When the Pb_Sn defect in a sheet of SnPt2Se6 (substituted fraction x = 1/4) is calculated with HSE06 hybrid DFT, the calculated widest gap near the Fermi level is 1.881 eV and the calculated gap between filled and empty levels is 1.881 eV.
We ran DFT-LDA on the neutral V_P defect (site 1 of 2) in P2S7 [P-1] (periodic cell with 36 atoms) (remark: doubtful) and found that its calculated widest gap near the Fermi level is 0.951 eV.
We ran revM11 on the neutral V_Ge defect (site 1 of 3) in gamma-lead tetragermanate (periodic cell with 28 atoms) (remark: doubtful) and found that its calculated widest gap near the Fermi level is 4.984 eV and its calculated gap between filled and empty levels is 4.984 eV.
We ran DD-r2SCANH on a neutral He interstitial in MnTiF6 [Fm-3m] (32-atom cell) and found that its calculated widest gap near the Fermi level is 6.159 eV, its calculated gap between filled and empty levels is 6.159 eV, its net spin moment of the cell is 20 μB and its largest spin moment on one atom is 4.500 μB.